{"formula": "Ni3PdAg", "sg": "C2/c", "xc": "DFT (LDA)", "density of states within about 0.2 eV of the Fermi level [states/eV per atom]": 1.638, "spin polarisation near the Fermi level [%]": -76.23, "largest spin moment on one atom [μB]": 0.657}
{"formula": "Zr6AuP2", "sg": "P-62m", "xc": "DFT-HSE06", "density of states within about 0.2 eV of the Fermi level [states/eV per atom]": 0.508}
{"formula": "InGa2N2As", "sg": "P3m1", "xc": "OFR2", "density of states within about 0.2 eV of the Fermi level [states/eV per atom]": 0.093}
{"formula": "Y3ScCu4", "sg": "P4/mmm", "case": "fixed Y3ScIr4 cell", "xc": "DFT-PBEsol", "density of states within about 0.2 eV of the Fermi level [states/eV per atom]": 0.647}